Computed values

- amorphous InGaZnO4 (a-InGaZnO4), O atom (bonded to 1 Ga and 2 Zn; 3.99 Å from the defect) at an O vacancy (charge 0; the missing O was bonded to 1 In, 2 Ga and 1 Zn; nearest metals Ga at 1.5 Å, Ga at 1.7 Å, Zn at 2.2 Å, In at 2.4 Å and Ga at 3.5 Å): r2SCAN (remark: not checked against measurements; a learned potential made the glass; with the core hole its sign may differ) initial-state chemical shift of the O 1s binding energy from its mean in the defect-free film -0.60 eV, initial-state contribution to the O 1s binding energy shift, referenced to the same atom with no defect present -0.03 eV
- Mo(CO)6 adsorbed on an amorphous SiO2 surface with 2.1 –OTMS and 2.1 OH per nm², coverage 0.69 × 10¹⁴ cm⁻², molecular state: HSE06-D3//r2SCAN+rVV10 (remark: not checked against measurements; one small patch, and a learned potential made the glass; the surface is metastable, as it has a lower form) electronic adsorption energy ΔE_ads, exothermic negative -0.76 eV